DFT results

Crystal  Space group  Case  Method  Remark  Result
strontium orthogermanate (Sr2GeO4)  I4/mmm  biaxially strained by +2% in the (001) plane  rigid-ion Morse (force field)  -  volume 13.4 Å³/atom
ScRhCuSi2  I-4m2  -  r2SCAN meta-GGA  -  resistivity from phonons at 300 K (in the basal plane) 31.32 μΩ cm; resistivity from phonons at 300 K (along c) 15.76 μΩ cm; electron-phonon coupling constant λ 0.451; electrons' mean free path at 300 K 4.887 nm
BaPb2S3  Immm  -  HSE06 hybrid DFT  doubtful: it includes the strain energy of another functional's geometry  formation energy -1.15 eV/atom
Ca6S5  C2/m  -  optB88-vdW  -  calculated band gap 0.52 eV
HgSiTe  P3m1  -  N12-SX  -  calculated band gap 0.00 eV
Sn3Te2Se  P-3m1  -  PET-OMat-S (machine-learned potential)  -  formation energy -0.34 eV/atom
SnGeSi6  P-42m  biaxially strained by -1.2% in the (001) plane  PET-OMAD-S (machine-learned potential)  -  volume 21.6 Å³/atom
CaN2Cl2  C2/m  biaxially strained by +2.4% in the (001) plane  HSE06+D3  doubtful: two programs disagree under rVV10  lattice constant c 9.010 Å; shortest distance from N to its first shell of neighbours 1.102 Å; longest distance from N to its first shell of neighbours 1.102 Å